Relaxed structures from a DFT study of SiH3(NMe2) adsorbed on bare tetragonal SrTiO3(001), SrO-ended

They can include metastable forms and reference structures, such as a clean host or a free molecule. Learned potentials proposed many of the starting structures, and made any amorphous part.

A slab (C2H9NO56SiSr24Ti16), relaxed in r2SCAN+rVV10 with the first 40 atoms held:
109
Lattice="11.0046 0 0 0 11.0046 0 0 0 29" pbc="T T F"
O 5.495 0.001 5
O 10.998 0.001 5
O 2.754 2.752 5
O 8.257 2.752 5
O 5.495 5.503 5
O 10.998 5.503 5
O 2.754 8.255 5
O 8.257 8.255 5
Sr 2.751 0.003 5.193
Sr 8.253 0.003 5.193
Sr 5.499 2.754 5.193
Sr 11.001 2.754 5.193
Sr 2.751 5.505 5.193
Sr 8.253 5.505 5.193
Sr 5.499 8.256 5.193
Sr 11.001 8.256 5.193
Ti 5.501 0.002 6.918
Ti 11.003 0.002 6.918
Ti 2.749 2.753 6.918
Ti 8.252 2.753 6.918
Ti 5.501 5.505 6.918
Ti 11.003 5.505 6.918
Ti 2.749 8.256 6.918
Ti 8.252 8.256 6.918
O 4.061 1.313 6.957
O 9.564 1.313 6.957
O 1.31 1.441 6.95
O 6.812 1.441 6.95
O 4.188 4.064 6.958
O 9.69 4.064 6.958
O 1.437 4.192 6.951
O 6.939 4.192 6.951
O 4.061 6.816 6.957
O 9.564 6.816 6.957
O 1.31 6.943 6.95
O 6.812 6.943 6.95
O 4.188 9.567 6.958
O 9.69 9.567 6.958
O 1.437 9.694 6.951
O 6.939 9.694 6.951
O 0.026 0.027 8.916
O 5.487 0.026 8.915
Sr 8.251 0 8.924
Sr 5.553 2.75 8.93
O 8.247 2.752 8.912
Sr 10.948 2.756 8.932
O 0.026 5.476 8.917
O 5.486 5.481 8.915
Sr 8.254 5.505 8.924
Sr 2.752 5.558 8.927
O 2.744 8.254 8.908
Sr 5.503 8.254 8.924
O 8.244 8.254 8.899
Sr 11.002 8.256 8.925
Sr 2.746 10.952 8.928
O 2.735 2.752 8.962
Ti 2.748 2.752 10.803
O 9.688 6.943 10.841
O 9.564 9.691 10.842
Ti 5.501 0.001 10.931
Ti 11.002 0.002 10.936
O 6.938 1.317 10.88
O 9.687 1.439 10.879
O 4.175 1.457 10.942
Ti 8.25 2.751 10.933
O 6.81 4.059 10.884
O 4.046 4.177 10.938
O 9.562 4.19 10.876
Ti 5.502 5.502 10.931
Ti 11.002 5.503 10.937
O 1.435 6.819 10.877
O 6.94 6.815 10.854
O 4.188 6.941 10.869
Ti 2.749 8.254 10.929
Ti 8.254 8.254 10.894
O 1.314 9.57 10.874
O 6.815 9.568 10.853
O 4.067 9.69 10.869
O 1.45 1.331 10.966
O 1.324 4.048 10.972
Sr 5.518 8.253 12.649
Sr 10.982 8.255 12.649
Sr 10.94 2.749 12.729
Sr 5.539 2.753 12.718
Sr 2.759 5.546 12.699
Sr 8.251 5.526 12.652
Sr 2.761 10.963 12.701
Sr 8.25 10.98 12.651
O 8.254 2.753 12.838
O 5.539 5.539 12.82
O 10.944 5.561 12.82
O 2.756 8.256 12.825
O 8.255 8.255 12.811
O 5.54 10.969 12.82
O 10.946 10.952 12.819
O 2.799 2.752 13.005
Si 2.708 2.754 14.666
H 2.72 1.176 14.825
H 2.663 4.332 14.819
H 4.146 2.781 15.247
N 1.036 2.725 15.344
H 0.912 0.636 15.537
H 0.807 4.811 15.466
H 10.354 1.467 15.577
H 10.294 3.901 15.556
C 0.404 1.532 15.888
C 0.351 3.903 15.855
H 0.41 1.537 16.987
H 0.367 3.938 16.953

A slab (C2H9NO56SiSr24Ti16), relaxed in r2SCAN+rVV10 with the first 40 atoms held:
109
Lattice="11.0046 0 0 0 11.0046 0 0 0 29" pbc="T T F"
O 5.495 0.001 5
O 10.998 0.001 5
O 2.754 2.752 5
O 8.257 2.752 5
O 5.495 5.503 5
O 10.998 5.503 5
O 2.754 8.255 5
O 8.257 8.255 5
Sr 2.751 0.003 5.193
Sr 8.253 0.003 5.193
Sr 5.499 2.754 5.193
Sr 11.001 2.754 5.193
Sr 2.751 5.505 5.193
Sr 8.253 5.505 5.193
Sr 5.499 8.256 5.193
Sr 11.001 8.256 5.193
Ti 5.501 0.002 6.918
Ti 11.003 0.002 6.918
Ti 2.749 2.753 6.918
Ti 8.252 2.753 6.918
Ti 5.501 5.505 6.918
Ti 11.003 5.505 6.918
Ti 2.749 8.256 6.918
Ti 8.252 8.256 6.918
O 4.061 1.313 6.957
O 9.564 1.313 6.957
O 1.31 1.441 6.95
O 6.812 1.441 6.95
O 4.188 4.064 6.958
O 9.69 4.064 6.958
O 1.437 4.192 6.951
O 6.939 4.192 6.951
O 4.061 6.816 6.957
O 9.564 6.816 6.957
O 1.31 6.943 6.95
O 6.812 6.943 6.95
O 4.188 9.567 6.958
O 9.69 9.567 6.958
O 1.437 9.694 6.951
O 6.939 9.694 6.951
O 0.026 0.02 8.915
O 5.482 0.021 8.915
Sr 8.251 -0.001 8.924
Sr 5.554 2.751 8.927
O 8.247 2.751 8.908
Sr 10.949 2.757 8.928
O 0.028 5.48 8.916
O 5.476 5.481 8.916
Sr 8.252 5.505 8.924
Sr 2.752 5.558 8.932
O 2.745 8.255 8.913
Sr 5.502 8.253 8.924
O 8.247 8.258 8.899
Sr 11.001 8.255 8.924
Sr 2.747 10.953 8.93
O 2.744 2.76 8.961
Ti 2.749 2.753 10.803
O 6.941 6.818 10.846
O 9.688 6.943 10.843
O 9.563 9.692 10.849
Ti 5.499 0 10.931
Ti 11.003 0.001 10.931
O 1.454 1.325 10.947
O 6.938 1.313 10.874
O 9.688 1.436 10.871
O 4.174 1.456 10.939
Ti 8.252 2.753 10.929
O 6.814 4.066 10.874
O 9.566 4.188 10.868
Ti 0 5.505 10.936
Ti 5.5 5.504 10.936
O 1.437 6.819 10.884
O 4.188 6.946 10.877
Ti 2.749 8.257 10.933
Ti 8.251 8.253 10.894
O 1.313 9.567 10.879
O 6.811 9.566 10.854
O 4.055 9.697 10.88
O 1.327 4.05 10.964
O 4.044 4.179 10.966
Sr 8.252 5.522 12.649
Sr 8.252 10.988 12.65
Sr 5.543 2.745 12.699
Sr 10.959 2.745 12.701
Sr 2.749 5.565 12.729
Sr 5.522 8.255 12.653
Sr 10.978 8.256 12.652
Sr 2.752 10.967 12.719
O 8.254 2.751 12.825
O 5.556 5.558 12.82
O 10.944 5.555 12.819
O 2.751 8.256 12.838
O 8.253 8.254 12.811
O 5.533 10.965 12.82
O 10.962 10.961 12.82
O 2.752 2.708 13.005
Si 2.751 2.794 14.666
H 1.174 2.772 14.824
H 4.329 2.849 14.82
H 2.787 1.355 15.243
N 2.712 4.463 15.347
H 0.622 4.576 15.537
H 4.797 4.707 15.466
H 3.877 6.219 15.535
H 1.443 6.144 15.56
C 3.886 5.162 15.849
C 1.514 5.092 15.883
H 3.919 5.162 16.948
H 1.52 5.099 16.982

A slab (C2H9NO56SiSr24Ti16), relaxed in r2SCAN+rVV10 with the first 40 atoms held:
109
Lattice="11.0046 0 0 0 11.0046 0 0 0 29" pbc="T T F"
O 5.495 0.001 5
O 10.998 0.001 5
O 2.754 2.752 5
O 8.257 2.752 5
O 5.495 5.503 5
O 10.998 5.503 5
O 2.754 8.255 5
O 8.257 8.255 5
Sr 2.751 0.003 5.193
Sr 8.253 0.003 5.193
Sr 5.499 2.754 5.193
Sr 11.001 2.754 5.193
Sr 2.751 5.505 5.193
Sr 8.253 5.505 5.193
Sr 5.499 8.256 5.193
Sr 11.001 8.256 5.193
Ti 5.501 0.002 6.918
Ti 11.003 0.002 6.918
Ti 2.749 2.753 6.918
Ti 8.252 2.753 6.918
Ti 5.501 5.505 6.918
Ti 11.003 5.505 6.918
Ti 2.749 8.256 6.918
Ti 8.252 8.256 6.918
O 4.061 1.313 6.957
O 9.564 1.313 6.957
O 1.31 1.441 6.95
O 6.812 1.441 6.95
O 4.188 4.064 6.958
O 9.69 4.064 6.958
O 1.437 4.192 6.951
O 6.939 4.192 6.951
O 4.061 6.816 6.957
O 9.564 6.816 6.957
O 1.31 6.943 6.95
O 6.812 6.943 6.95
O 4.188 9.567 6.958
O 9.69 9.567 6.958
O 1.437 9.694 6.951
O 6.939 9.694 6.951
Sr 2.804 0.004 8.927
O 5.504 0.003 8.908
O 2.721 2.733 8.916
O 8.271 2.733 8.915
Sr 5.5 2.755 8.923
Sr 11 2.806 8.93
O 0.003 5.504 8.912
Sr 2.751 5.506 8.924
O 5.504 5.5 8.899
Sr 8.249 5.503 8.924
Sr 0.001 8.201 8.932
O 2.716 8.278 8.917
Sr 5.502 8.254 8.924
O 8.272 8.278 8.915
Sr 8.198 11.002 8.929
O 0.004 10.997 8.961
Ti -0.001 0 10.803
O 4.06 4.192 10.849
O 6.937 6.815 10.847
O 4.189 6.94 10.841
Ti 5.5 0.001 10.929
O 1.422 1.298 10.945
O 6.936 1.318 10.875
O 4.186 1.44 10.87
O 9.707 1.428 10.941
Ti 2.747 2.754 10.931
Ti 8.251 2.753 10.931
O 1.304 4.061 10.886
O 6.812 4.066 10.853
O 9.566 4.191 10.873
Ti 5.5 5.505 10.894
Ti 11.002 5.502 10.933
O 1.436 6.813 10.882
O 9.689 6.939 10.878
Ti 2.749 8.254 10.937
Ti 8.253 8.253 10.935
O 6.815 9.571 10.872
O 4.064 9.692 10.87
O 1.293 9.58 10.972
O 9.581 9.707 10.958
Sr 5.499 2.77 12.649
Sr 5.5 8.235 12.649
Sr 2.793 0.008 12.7
Sr 8.21 0.009 12.7
Sr 11.001 2.79 12.718
Sr 2.773 5.503 12.653
Sr 8.229 5.501 12.651
Sr 10.998 8.193 12.729
O 5.498 0.003 12.825
O 2.788 2.794 12.82
O 8.219 2.797 12.819
O 5.497 5.504 12.81
O 10.997 5.502 12.838
O 2.812 8.2 12.82
O 8.2 8.203 12.819
O 10.996 0.046 13.005
Si 11 10.963 14.665
H 1.573 10.902 14.815
H 9.423 10.99 14.826
H 0.037 1.396 15.244
N 10.956 9.293 15.345
H 1.105 7.532 15.548
H 2.036 9.036 15.452
H 8.867 9.191 15.544
H 9.681 7.62 15.577
C 1.124 8.593 15.848
C 9.758 8.673 15.892
H 1.167 8.606 16.946
H 9.767 8.676 16.991

A slab (C2H9NO56SiSr24Ti16), relaxed in r2SCAN+rVV10 with the first 40 atoms held:
109
Lattice="11.0046 0 0 0 11.0046 0 0 0 29" pbc="T T F"
O 5.495 0.001 5
O 10.998 0.001 5
O 2.754 2.752 5
O 8.257 2.752 5
O 5.495 5.503 5
O 10.998 5.503 5
O 2.754 8.255 5
O 8.257 8.255 5
Sr 2.751 0.003 5.193
Sr 8.253 0.003 5.193
Sr 5.499 2.754 5.193
Sr 11.001 2.754 5.193
Sr 2.751 5.505 5.193
Sr 8.253 5.505 5.193
Sr 5.499 8.256 5.193
Sr 11.001 8.256 5.193
Ti 5.501 0.002 6.918
Ti 11.003 0.002 6.918
Ti 2.749 2.753 6.918
Ti 8.252 2.753 6.918
Ti 5.501 5.505 6.918
Ti 11.003 5.505 6.918
Ti 2.749 8.256 6.918
Ti 8.252 8.256 6.918
O 4.061 1.313 6.957
O 9.564 1.313 6.957
O 1.31 1.441 6.95
O 6.812 1.441 6.95
O 4.188 4.064 6.958
O 9.69 4.064 6.958
O 1.437 4.192 6.951
O 6.939 4.192 6.951
O 4.061 6.816 6.957
O 9.564 6.816 6.957
O 1.31 6.943 6.95
O 6.812 6.943 6.95
O 4.188 9.567 6.958
O 9.69 9.567 6.958
O 1.437 9.694 6.951
O 6.939 9.694 6.951
Sr 8.252 0.004 8.924
Sr 2.752 0.055 8.93
O 8.247 2.747 8.899
O 2.744 2.752 8.913
Sr 5.502 2.752 8.923
Sr 11.001 2.755 8.924
Sr 2.747 5.449 8.931
O 0.031 5.528 8.917
O 5.479 5.528 8.916
Sr 8.25 5.503 8.924
Sr 5.554 8.251 8.928
O 8.248 8.255 8.907
Sr 10.948 8.257 8.928
O 0.026 10.988 8.915
O 5.481 10.988 8.915
O 2.743 8.245 8.961
O 9.691 1.44 10.85
O 6.816 4.065 10.846
O 9.564 4.188 10.84
Ti 2.748 8.254 10.803
Ti 0 0.003 10.931
Ti 5.501 0.002 10.931
O 1.443 1.31 10.886
O 6.939 1.316 10.854
O 4.185 1.438 10.874
Ti 2.749 2.751 10.932
Ti 8.252 2.754 10.894
O 1.312 4.062 10.881
O 4.064 4.187 10.878
Ti 5.499 5.503 10.935
Ti 11.003 5.503 10.937
O 6.936 6.82 10.873
O 9.688 6.94 10.871
Ti 8.251 8.254 10.929
O 1.326 9.552 10.943
O 6.817 9.572 10.874
O 4.046 9.68 10.94
O 9.566 9.693 10.869
O 1.454 6.829 10.972
O 4.17 6.955 10.959
Sr 8.253 0.019 12.649
Sr 8.252 5.484 12.648
Sr 2.751 0.039 12.718
Sr 5.523 2.751 12.651
Sr 10.979 2.752 12.653
Sr 2.752 5.441 12.728
Sr 5.542 8.263 12.7
Sr 10.959 8.262 12.699
O 5.533 0.044 12.819
O 10.964 0.042 12.82
O 2.755 2.752 12.838
O 8.255 2.754 12.81
O 10.94 5.447 12.82
O 5.553 5.451 12.819
O 8.254 8.258 12.825
O 2.756 8.301 13.004
Si 2.752 8.211 14.665
H 1.174 8.164 14.815
H 4.329 8.224 14.826
H 2.723 9.648 15.245
N 2.78 6.54 15.342
H 1.602 4.793 15.54
H 0.694 6.312 15.466
H 4.87 6.407 15.523
H 4.032 4.848 15.566
C 1.602 5.852 15.85
C 3.973 5.903 15.879
H 1.57 5.857 16.948
H 3.974 5.907 16.979
